DFT results

With rSCAN, we obtain for ScCuS$_2$ in I$\bar{4}$2d (remark: doubtful: it includes the strain energy of another functional's geometry) a formation energy of -1.37 eV/atom.
Calculations on In$_2$BiYO$_6$ in P$\bar{3}$m1 ((1,1) superlattice) with r2SCAN meta-GGA yield a formation energy of -2.19 eV/atom.
Calculations on BaSrCa2Ag2 in C2/m (2 + 2 superlattice) with MACE-MPA-0 (machine-learned potential) yield a formation energy of -0.17 eV/atom.
With OFR2, we obtain for VNiGe in P-6m2 (remark: doubtful: it includes the strain energy of another functional's geometry) a formation energy of -0.26 eV/atom.